orthorhombic ZnGa₂SnN₄ (Pmm2), neutral N vacancy defect (next to 2 Ga and 2 Zn), simulation box of 32 atoms; r2SCAN; mean outward shift of the defect site's first shell of neighbours 0.031 Å; largest shift of a host atom 0.166 Å
orthorhombic HfWTi₂O₈ (C222), neutral Ti vacancy defect, simulation box of 36 atoms; r2SCAN; mean outward shift of the defect site's first shell of neighbours 0.199 Å; largest shift of a host atom 0.358 Å
MoRh7 (Fm-3m), neutral Rh vacancy (next to 12 Rh), 32-atom cell; r2SCAN; mean outward shift of the defect site's first shell of neighbours -0.009 Å; largest shift of a host atom 0.009 Å
tetragonal ordered CdS₀.₄Se₀.₆ (I-4m2), neutral Cd vacancy defect (next to 4 S), simulation box of 30 atoms; r2SCAN; mean outward shift of the defect site's first shell of neighbours -0.021 Å; largest shift of a host atom 0.155 Å
hexagonal UPdSn (P6₃/mmc), neutral Pd vacancy defect, simulation box of 36 atoms; PBEsol; mean outward shift of the defect site's first shell of neighbours -0.013 Å; largest shift of a host atom 0.051 Å
rhombohedral Ag₃Al₄ (R3), neutral Al-on-Ag antisite defect, simulation box of 28 atoms; r2SCAN; mean outward shift of the defect site's first shell of neighbours -0.015 Å; largest shift of a host atom 0.094 Å
tetragonal NpB₆ (P4/mmm), neutral B vacancy defect (site 2 of 2), simulation box of 28 atoms; PBEsol; mean outward shift of the defect site's first shell of neighbours -0.339 Å; largest shift of a host atom 0.775 Å
ZrTi3CrC5 (R3m), neutral Ti-on-Cr antisite, 40-atom cell; r2SCAN; mean outward shift of the defect site's first shell of neighbours 0.050 Å; largest shift of a host atom 0.066 Å
hexagonal Ba₅Sb₃ (P6₃/mcm), neutral Sb vacancy defect, simulation box of 32 atoms; r2SCAN; mean outward shift of the defect site's first shell of neighbours 0.045 Å; largest shift of a host atom 0.221 Å
monoclinic Al₆PAs₄Sb (Pm), neutral Al vacancy defect (next to 3 As and 1 Sb), simulation box of 24 atoms; r2SCAN; mean outward shift of the defect site's first shell of neighbours -0.171 Å; largest shift of a host atom 0.518 Å
Ga2NAs (Pm), neutral As vacancy (site 3 of 3), 24-atom cell; r2SCAN; mean outward shift of the defect site's first shell of neighbours -0.135 Å; largest shift of a host atom 0.401 Å
Ga7AlAs2Sb6 (Cm), neutral Ga vacancy (site 4 of 5), 32-atom cell; r2SCAN; mean outward shift of the defect site's first shell of neighbours -0.238 Å; largest shift of a host atom 0.261 Å
tetragonal Rb₂TeI₆, neutral I-on-Te antisite defect, simulation box of 36 atoms; r2SCAN; mean outward shift of the defect site's first shell of neighbours 0.113 Å; largest shift of a host atom 0.369 Å
rhombohedral MgZn₆S₆Se (R3m), neutral Se-on-S antisite defect (site 4 of 6), simulation box of 42 atoms; r2SCAN; mean outward shift of the defect site's first shell of neighbours 0.086 Å; largest shift of a host atom 0.101 Å
tetragonal TiVAl₂ (P4/mmm), neutral vanadium vacancy defect, simulation box of 36 atoms; r2SCAN; mean outward shift of the defect site's first shell of neighbours 0.015 Å; largest shift of a host atom 0.085 Å
tetragonal Li₅PS (P4/mmm), neutral S vacancy defect, simulation box of 56 atoms; r2SCAN; mean outward shift of the defect site's first shell of neighbours -0.002 Å; largest shift of a host atom 0.063 Å
MgGeP2 (P-4m2), neutral Mg vacancy, 32-atom cell; r2SCAN; mean outward shift of the defect site's first shell of neighbours -0.455 Å; largest shift of a host atom 0.776 Å
Y2Zr2N3 (P-1), neutral Zr-on-Y antisite, 35-atom cell; r2SCAN; mean outward shift of the defect site's first shell of neighbours -0.066 Å; largest shift of a host atom 0.082 Å
tetragonal Sr₂Pt₄GaAl₃ (P-4m2), neutral Al vacancy defect (5-fold site), simulation box of 30 atoms; r2SCAN; mean outward shift of the defect site's first shell of neighbours -0.034 Å; largest shift of a host atom 0.426 Å
monoclinic Ag₁₀In₃SnSb₂ (Pm), neutral In vacancy defect (next to 12 Ag), simulation box of 32 atoms; r2SCAN (remark: doubtful: a label or description may not fit the structure that was computed); mean outward shift of the defect site's first shell of neighbours -0.254 Å
AuGaSe2 (P42/m), neutral Au-on-Se antisite, 32-atom cell; r2SCAN; mean outward shift of the defect site's first shell of neighbours -0.453 Å; largest shift of a host atom 0.908 Å
tetragonal SrCa₁₁ (P4/mmm), neutral Ca vacancy defect (site 2 of 5), simulation box of 24 atoms; r2SCAN; mean outward shift of the defect site's first shell of neighbours -0.017 Å; largest shift of a host atom 0.046 Å
monoclinic Ga₂Al₂N₃As (Cm), neutral Ga vacancy defect (site 4 of 4), simulation box of 32 atoms; r2SCAN (remark: doubtful: the result may have an error that comes from the set-up or the analysis); mean outward shift of the defect site's first shell of neighbours 0.406 Å
monoclinic AlVO₄ (P2/c), neutral O vacancy defect (next to 1 Al and 2 V), simulation box of 24 atoms; HSE06; mean outward shift of the defect site's first shell of neighbours 0.182 Å; largest shift of a host atom 0.234 Å